Sr2CeHfO6 (P21/c) by r²SCAN shifted to the HSE06 gap -> static refractive index n(0) 1.98, ε∞ 3.93, index of refraction at 589 nm 2.03, birefringence Δn at long wavelengths 0.013, optical anisotropy Δn (589 nm) 0.014, Abbe number (νd) 31
LiScSeS (R3m) by r²SCAN shifted to the HSE06 gap -> static refractive index n(0) 2.53, ε∞ 6.38, index of refraction at 589 nm 2.72, birefringence Δn at long wavelengths 0.169, optical anisotropy Δn (589 nm) 0.252, direct absorption edge (α = 1 μm⁻¹) 3.16 eV
C12H8Br2GeN2 (C2/c) by r²SCAN+rVV10 shifted to the HSE06 gap -> static refractive index n(0) 2.07, ε∞ 4.27, index of refraction at 589 nm 2.22, birefringence Δn at long wavelengths 0.338, optical anisotropy Δn (589 nm) 0.362, direct absorption edge (α = 1 μm⁻¹) 2.37 eV
Ba2MgSnTe5 (Cmc21) by r²SCAN+rVV10 shifted to the HSE06 gap -> static refractive index n(0) 3.24, ε∞ 10.5, index of refraction at 589 nm 2.97, birefringence Δn at long wavelengths 0.480, optical anisotropy Δn (589 nm) 0.411, direct absorption edge (α = 1 μm⁻¹) 0.43 eV